Simulation summary

We ran r2SCAN on r2SCAN+rVV10 geometries on a surface Al atom (bonded to F and 3 N; 1.7 Å below the adsorbate-free surface's top heavy atom; one of 3 alike) beside intact adsorbed aniline on AlN (0001) face with adsorbed fluorine (F/top-layer Al atomic ratio = 0.75) (coverage 1.00 per nm²) (remark: the slab has an unscreened polarization field; a bond of the surface opens) and found that its Bader atomic charge q(Al) in the electronic ground state is 2.43 e, its Bader charge of Al with the core hole (hole charge included) is 2.78 e and its peak-to-peak variation of the initial-state aluminum 2p3/2 shift among like atoms is 0.14 eV.
When a Zn atom (bonded to 4 O; 2.86 Å from the defect) at an O vacancy (charge +2; the missing O was bonded to 2 Ga and 1 Zn; nearest metals Zn at 2.1 Å, Ga at 2.4 Å, Zn at 2.9 Å, Ga at 2.9 Å and In at 3.1 Å) in amorphous InGaZnO4 is calculated with r2SCAN (remark: not checked against measurements; a learned potential made the glass; without the cell's charged background, about 0.2 eV higher per unit of positive charge; with the core hole its sign may differ), the initial-state contribution to the Zn 1s binding energy shift from the average over Zn atoms in the defect-free film is 0.35 eV and the initial-state ΔBE(Zn 1s) vs. the same atom without the defect is 0.16 eV.